Computed values

RuSi2 (space group I4/mcm) by LDA (remark: doubtful: it includes the strain energy of another functional's geometry) -> formation energy -0.36 eV per atom; vs measured: RuSi2 (phase not stated): formation enthalpy -16 kcal/mol (298 K)
Ag3Ga2 (space group P-3m1) by RPA@r²SCAN (remark: doubtful: it includes the strain energy of another functional's geometry) -> formation energy 0.08 eV per atom